First-principles data

formula; symmetry; theory; formation energy [eV per atom]
ZrCuAl; Imma; r2SCAN meta-GGA; -0.46
LiSiP; Cmcm; LAK; -0.42
Rb8Fe2Au7As2; I4/mmm; r2SCAN meta-GGA; -0.32
YRh2Al3; P6/mmm; r2SCAN meta-GGA; -0.96